Calculated properties

Calculations on an In atom (neighbours O at 2.08, 2.08, 2.09 and 2.15 Å; nearest metal Zn at 3.27 Å; 1.75 Å from the defect) at an O vacancy (charge +2; the missing O was bonded to 4 In; nearest metals In at 1.7 Å, In at 2.5 Å, In at 2.7 Å, In at 2.7 Å and Zn at 3.5 Å) in In-Zn-O in the amorphous phase (In:Zn at. ratio 1:1) with LAK ΔSCF on r²SCAN geometries (remark: not checked against measurements; a learned potential made the glass; the structure isn't a minimum in HSE06; without the cell's charged background, about 0.2 eV higher per unit of positive charge) yield a XPS chemical shift ΔE_b of the In 3d level relative to its mean in the defect-free film of 0.48 eV.

Calculations on an In atom (neighbours O at 2.01, 2.12, 2.13, 2.23 and 2.27 Å; nearest metal Ga at 3.37 Å; 2.29 Å from the defect) at an O vacancy (charge +2; the missing O was bonded to 3 In and 1 Ga; nearest metals In at 2.1 Å, Ga at 2.2 Å, In at 2.3 Å, In at 2.6 Å and Ga at 3.4 Å) in In-Ga-O in the amorphous phase (In:Ga at. ratio 1:1) with LAK ΔSCF on r²SCAN geometries (remark: not checked against measurements; a learned potential made the glass; without the cell's charged background, about 0.2 eV higher per unit of positive charge) yield a XPS chemical shift ΔE_b of the In 3d level relative to its mean in the defect-free film of 0.31 eV.